formula, symmetry, case, functional, remark, result
NaCl-type GaN with 25% Mg and 25% Zr substitution on the cation sublattice, -, "stress-free, one quasi-random Ga24Mg12Zr12N48 cell", r2SCAN+rVV10, -, effective number of nearest neighbors of Ga 5.7; average length of bonds to Ga 2.139 Å; effective number of nearest neighbors of Zr 5.9; average length of bonds to Zr 2.191 Å; effective number of nearest neighbors of Mg 5.9; average length of bonds to Mg 2.217 Å
"clean strained-Si (001) surface (2×1, +1.5% in-plane strain)", -, "reaction PH3(g) → PH2* + H* (dissociative adsorption) at the two atoms of one dimer (bare Si and bare Si), 2.44 nm² cell", HSE06-D3(BJ)//r2SCAN+rVV10, not checked against measurements, reactant adsorption energy (negative if bound) -1.41 eV; reaction energy from separated reactants to product -2.45 eV
isolated O adatom on an unsupported hBN monolayer, -, -, rev-vdW-DF2, not checked against measurements, neutral defect formation energy referenced to O2 gas 1.13 eV
"free-standing Hf0.5Zr0.5O2 slab (parent phase: monoclinic P21/c, orientation: (-101), cation layers: 8)", -, "Hf and Zr in alternate planes, with 1 HCl taken up on each face per 35 Å² cell", one-shot HSE06 on r2SCAN+rVV10 orbitals and geometries, not checked against measurements; sensitive to the arrangement of H, "ΔIP vs. bare film (bulk VBM reference, mean of both surfaces) 1.41 eV"
gas-phase dissociative electron attachment e⁻ + SiF3(StBu) → SiF3 + StBu⁻, -, -, ωB97M-V//ωB97X-D3(BJ), not checked against measurements, reaction threshold energy from thermochemistry at 0 K 2.10 eV
conversion of surface-bound IrF5 and AlH3F into surface-bound IrHF5 and AlH2F on Ir(111), -, -, rev-vdW-DF2, "this method missed its lab check; a bond is so stretched that an adsorbate may be little more than its pieces; the barrier may be far too high, as the path may not begin at the reactant's lowest pose; no saddle, and the path may rise further", "barrier along the proposed path, relative to the separately adsorbed reactants 2.29 eV"
gaseous bis(tert-butylimido)bis(dimethylamido)molybdenum (Mo(NtBu)2(NMe2)2), -, "C atom (bonded to 3 H and C; one of 6 alike), isolated molecule", HSE06 ΔSCF on r2SCAN+rVV10 geometries, "its lab check passed, but lacked some of these elements", "C 1s binding energy (referenced to the vacuum level, calibrated to one measured line) 289.92 eV; C 1s XPS peak shift in binding energy, referenced to C with 4 bonded H neighbours in CH4 vapour -0.92 eV"
gas-phase dissociation SbH2Ph → SbH2 + Ph, -, -, r2SCAN-D4//ωB97X-D3(BJ), not checked against measurements, dissociation energy at 0 K 2.56 eV
N at the fcc Cu Σ27(115)[1-10] symmetric tilt grain boundary, -, "most stable site, one solute atom per 1.00 nm²", r2SCAN, -, solute-to-nearest-Cu distance for the N solute 1.92 Å; net atomic charge of the N solute (Bader) -1.24 e; V_Vor(N solute) 7.6 Å^3
MeSH adsorbed on a free monolayer of MoS2, -, "coverage 0.72 per nm², intact", HSE06-D3//r2SCAN+rVV10, not checked against measurements, adsorption energy (negative if bound) -0.40 eV
monoclinic hafnia, P21/c, "point defect La_Hf, charge +1, spin 1, about C1 symmetry, nucleus: O with 3 Hf at 2.08 to 2.25 Å and 1 O at 2.29 Å, 2.29 Å from the atom with the most spin", HSE06, "a lower, rearranged state exists", oxygen-17 hyperfine interaction tensor eigenvalue closest to zero 6.75 MHz; ¹⁷O principal hyperfine coupling constant (middle by magnitude) 7.25 MHz; ¹⁷O A-tensor eigenvalue of largest magnitude -95.3 MHz; core-polarisation term of the isotropic ¹⁷O HFCC 29.2 MHz
Sn in place of Al at the 180° domain wall on (10-10) in wurtzite AlN, -, "the zigzag inversion boundary IDB*, charge +1, one defect per 93 Å² of wall, wall moving held flat", HSE06 on r2SCAN+rVV10 geometries, "not checked against measurements; uncorrected for its images' field, which can attract the wall", "activation energy for the domain wall to step through the defect (easier direction) 2.954 eV; energy barrier for the DW to step through the point defect, hard direction of motion 3.042 eV; overall energy barrier for the domain wall to pass the defect, easier direction 3.173 eV; maximum cumulative energy rise as the domain wall passes the defect, harder direction 3.187 eV"
monolayer MoTe2 with an adsorbed Mo_4 cluster, -, "lowest form found, unreacted with the surface", PBEsol, the same calculation in r2SCAN+rVV10 missed its lab check, "excess energy per atom relative to the bulk metal 3.16 eV; E_bind per atom, free-atom reference (positive = stable) 3.96 eV"
loss of H⁻ from NH2 on gas-phase electron attachment to leave neutral NH, -, -, B2GP-PLYP-D3(BJ)//ωB97X-D3(BJ), not checked against measurements, reaction threshold energy from thermochemistry at 0 K 3.38 eV
SiCl2I2* → SiCl2I* + I* on the Si-terminated (10-11) surface of hexagonal MoSi2, -, -, r2SCAN+rVV10//rev-vdW-DF2, the same calculation in rev-vdW-DF2 missed its lab check; the surface itself rearranges, E_a from the adsorbed reactant 0.49 eV; transition-state energy relative to the gas-phase reactant -0.16 eV
gas-phase reaction Sn(OiPr)4 + H2O → Sn(OH)(OiPr)3 + iPrOH, -, -, transition-state theory on ωB97M(2)//PBE0-D3(BJ), not checked against measurements; the saddle lies below the separated products; the reactants first form a complex; the barrier from the reactants' complex may be much higher, decadic logarithm of the rate per molecule (s⁻¹) at T = 200 °C with 100 Pa of the co-reactant 3.3; decadic logarithm of the rate per molecule (s⁻¹) at T = 300 °C with 100 Pa of the co-reactant 3.2; decadic logarithm of the rate per molecule (s⁻¹) at T = 400 °C with 100 Pa of the co-reactant 3.2
isolated slab of 4 cation layers cleaved from bulk rutile SnO2 (P42/mnm) along the (100) plane, -, bare, one-shot HSE06 on r2SCAN+rVV10 orbitals and geometries, this method missed its lab check; the k-mesh can miss a band edge, mean bulk-based ionization potential (IP) of the top and bottom surfaces 9.20 eV
conversion of B(NH2)2(NHB(OH)2) and H2O into B(NH2)3 and B(OH)3 in water, -, "undissociated molecules at 1 mol/L in pure water, no explicit solvent", DLPNO-CCSD(T)/CBS//B3LYP-D4 plus ωB97M-V/SMD solvation, checked against only a few measurements, ΔG at 25 °C -33.6 kJ mol⁻¹
α-cristobalite SiO2(101) at a single-silanol coverage of 4.9 groups/nm², -, "etch step (*O)3SiCl + HF(g) + H2O(g) → (*O)3SiF + HCl(g) + H2O(g) (HF replacing Cl, with H2O as the proton's relay), 1.63 nm² cell", r2SCAN+rVV10, -, "ΔE_ZPE, adsorbed reactant to TS -0.01 eV; zero-point energy correction to the TS energy with respect to the isolated reactants 0.16 eV; zero-point energy correction to the co-adsorption energy of the two reactant molecules 0.17 eV; ZPE(separated products) − ZPE(separated reactants) -0.03 eV"
InGaZnO4 in the amorphous state, -, "H atom (neighbours Ga at 1.79 Å (which has 4 O), Zn at 1.88 Å (3 O); nearest O at 2.63 and 2.64 Å) at an O vacancy holding one H (charge +1; as H on metal; the missing O was bonded to 1 In, 2 Ga and 1 Zn; nearest metals Ga at 1.9 Å, Zn at 2.1 Å, In at 2.3 Å, Ga at 2.5 Å and Ga at 2.9 Å)", r2SCAN, "such values missed their lab check, which had only other elements; a learned potential made the glass", electric quadrupole coupling constant C_Q of the ²H nucleus 0.038 MHz; electric-field-gradient (EFG) asymmetry η 0.42
Be + Xe system (two neutral atoms in free space), -, "lowest electronic state found, spin-unrestricted", scalar-relativistic CCSD(T), unlike r2SCAN's, N_α − N_β at R = 0.45 Å 0.00; N_α − N_β at R = 0.9 Å 0.00; N_α − N_β at R = 1 Å 0.00; N_α − N_β at R = 1.1 Å 0.00; N_α − N_β at R = 1.6 Å 0.00
Mo(HI)(NH)* → Mo(NH)* + HI* on the Mo/N-terminated β-Mo2N(001) surface, -, -, harmonic transition-state theory on optB88-vdW//rev-vdW-DF2, the same calculation in rev-vdW-DF2 missed its lab check on barriers; the program warned about an electronic state, "log₁₀(k_−1/s⁻¹), reverse step, per site with θ = 1 for each reacting adsorbate, T = 300 °C 10.7"
dissociative ionization of gas-phase HfF(OH)2 by electron impact to give Hf(OH)2⁺ + F + 2e⁻, -, -, r2SCAN-D4//ωB97X-D3(BJ), not checked against measurements, reaction threshold energy from thermochemistry at 0 K 13.29 eV
non-crystalline In-Zn oxide of metal composition In:Zn = 1:3, -, "O atom (bonded to 2 In and 2 Zn; 3.54 Å from the defect) at an O vacancy (charge 0; the missing O was bonded to 2 In and 1 Zn; nearest metals Zn at 1.6 Å, In at 1.9 Å, In at 2.3 Å, Zn at 2.7 Å and Zn at 3.1 Å)", HSE06 on r2SCAN geometries, such values missed their lab check; a learned potential made the glass; it may ionize in a larger cell, oxygen-17 quadrupolar coupling C_Q 3.28 MHz
bare W(110), -, "(cyclopentadienyl)tris(dimethylamido)hafnium adsorbed on a full inhibitor layer of pyrrole (bound by pyrrole → C4H4N* + ½ H2; 4.7 per nm²), 1.48 nm² cell", transition-state theory on rev-vdW-DF2//r2SCAN+rVV10, not checked against measurements; with estimated vibrations, Arrhenius desorption activation energy of the intact molecule at 250 °C 0.82 eV; base-10 logarithm of the rate constant for desorption of the intact molecule in s⁻¹ at 150 °C 9.4; base-10 logarithm of the rate constant for desorption of the intact molecule in s⁻¹ at 250 °C 11.2; base-10 logarithm of the rate constant for desorption of the intact molecule in s⁻¹ at 350 °C 12.5
CdMo6Se8, R-3, r2SCAN structure, LAK + Boltzmann transport with a constant relaxation time, the same calculation in r2SCAN missed its lab check on Hall coefficients for a constant mean free path, weak-field ordinary Hall coefficient at 295 K with the magnetic field along the a axis 11.1 ×10⁻¹⁰ m³/C; ordinary part of the weak-field Hall coefficient at 295 K for H//c (R_H < 0 if electron-like) 25.0 ×10⁻¹⁰ m³/C; direction-averaged ordinary low-field Hall coefficient R_H at 295 K (negative for electrons) 15.7 ×10⁻¹⁰ m³/C
"initially bare Mo(110), after adsorbing 14.3 F per nm²", -, "reaction 1/2 F2(g) → F(surface), 0.84 nm² cell", rev-vdW-DF2//r2SCAN+rVV10, r2SCAN+rVV10 missed its lab check, "integral reaction energy at this coverage, averaged from zero coverage -3.95 eV; incremental reaction energy, averaged from 10.7 per nm² up to this coverage -3.76 eV"
ScSi, Cmcm, Sc on Si's site paired with one Si vacancy, PBEsol, the same calculation in r2SCAN missed its lab check on diffusion in compounds, "defect formation energy (effective), E_f^eff, for the on-stoichiometry crystal at 300 °C 5.19 eV"
"Ca_Li point defect in R3c LiNbO3, located at the 180° domain wall with wall plane (11-20)", -, "the Y wall, charge +1, defect at (0.25, 0.25, 0.25) of the non-polar parent's rhombohedral cell, one defect per 82 Å² of wall", r2SCAN+rVV10, -, shortest Ca bond length at the most stable site at the domain wall 2.18 Å; net Bader charge of Ca at its preferred position at the wall 1.56 e; shortest bond length of Ca in the energetically favoured domain 2.18 Å; q_Bader(Ca) in the preferred domain 1.56 e
anatase (titania), -, point defect Cr_Ti, r2SCAN with HSE06 band edges, such peaks were too low in GaN; this method missed its lab check on levels, luminescence peak if a centre of charge +1 captures an electron radiatively 1.32 eV
gaseous RuO(dmbd)(CO)2, -, "dmbd: 2,3-dimethylbutadiene", PW6B95-D3(BJ)//ωB97X-D3(BJ), -, ΔE_ST (triplet minus singlet) 10.4 kJ mol⁻¹
"Cl⁻ formation from gaseous CFCl3 by electron-induced ion-pair dissociation, leaving CFCl2⁺", -, -, r2SCAN-D4//ωB97X-D3(BJ), not checked against measurements, reaction threshold energy from thermochemistry at 0 K 7.68 eV